DFT results

1. Mn2IrAl (F-43m): r2SCAN+rVV10 formation energy per atom -0.53 eV atom⁻¹
2. YAlN2 (Pna21): optB88-vdW (remark: doubtful: it includes the strain energy of another functional's geometry) formation energy per atom -1.71 eV atom⁻¹
3. TaNb3Ni4Si4 (Pm): r²SCAN formation energy per atom -0.75 eV atom⁻¹
4. Mg2La3Au3Sn (Amm2): GGA-PBEsol formation energy per atom -0.75 eV atom⁻¹